Calculated properties

| crystal | system | functional | remark | result |
|---|---|---|---|---|
| ruthenium (0001) with 100% of its fcc hollows filled by adsorbed H | tricarbonyl(trimethylenemethane)ruthenium adsorbed, 1.01 nm² cell | transition-state theory on r2SCAN+rVV10 | not checked against measurements; another reaction may be faster | kB T² d ln k_des/dT for molecular desorption at 250 °C 0.43 eV; log10(ν_des / s⁻¹) for desorption of the intact molecule at 250 °C 16.8; log10 of the molecular desorption rate constant in s⁻¹ at 150 °C 11.7; log10 of the molecular desorption rate constant in s⁻¹ at 250 °C 12.7 |
| clean W(110) | MoO2Br2 adsorbed on a full inhibitor layer of aniline (bound by aniline → C6H6N* + ½ H2; 2.7 per nm²), less one molecule per cell,, 1.48 nm² cell | transition-state theory on rev-vdW-DF2//r2SCAN+rVV10 | not checked against measurements; with estimated vibrations | kB T² d ln k_des/dT for molecular desorption at 400 °C 5.20 eV; log10 of the molecular desorption rate constant in s⁻¹ at 250 °C -31.0; log10 of the molecular desorption rate constant in s⁻¹ at 400 °C -19.8; log10 of the molecular desorption rate constant in s⁻¹ at 550 °C -12.7 |
| amorphous HfO2 with 6.7×10¹⁴ OH/cm² | ZrCl4 adsorbed on a full inhibitor layer of aniline (bound by aniline + OH* → C6H6N* + H2O; 4.2 per nm²), less one molecule per cell,, 1.19 nm² cell | transition-state theory on ωB97M-V//r2SCAN+rVV10 | not checked against measurements; one patch of a glass that a learned potential made; with estimated vibrations | kB T² d ln k_des/dT for molecular desorption at 250 °C 2.06 eV; log10 of the molecular desorption rate constant in s⁻¹ at 150 °C -6.4; log10 of the molecular desorption rate constant in s⁻¹ at 250 °C -1.7; log10 of the molecular desorption rate constant in s⁻¹ at 350 °C 1.5 |
| amorphous SiO2 with 4.1 OH per nm² | bis(ethylcyclopentadienyl)ruthenium adsorbed on a full inhibitor layer of benzoic acid (bound by PhCOOH + OH* → C7H5O2* + H2O; 3.4 per nm²), less one molecule per cell,, 1.45 nm² cell | transition-state theory on ωB97M-V//r2SCAN+rVV10 | not checked against measurements; one patch of a glass that a learned potential made; the slab has a lower form; with estimated vibrations | kB T² d ln k_des/dT for molecular desorption at 250 °C 1.29 eV; log10 of the molecular desorption rate constant in s⁻¹ at 150 °C 2.8; log10 of the molecular desorption rate constant in s⁻¹ at 250 °C 5.8; log10 of the molecular desorption rate constant in s⁻¹ at 350 °C 7.8 |
| bare TiN(100) | bis(ethylcyclopentadienyl)ruthenium adsorbed on a full inhibitor layer of diethyl sulfide (bound by Et2S → C2H5S* + C2H5*; 2.2 per nm²), 1.78 nm² cell | transition-state theory on optB88-vdW//r2SCAN+rVV10 | not checked against measurements; with estimated vibrations | kB T² d ln k_des/dT for molecular desorption at 250 °C 0.97 eV; log10 of the molecular desorption rate constant in s⁻¹ at 150 °C 6.7; log10 of the molecular desorption rate constant in s⁻¹ at 250 °C 8.9; log10 of the molecular desorption rate constant in s⁻¹ at 350 °C 10.4 |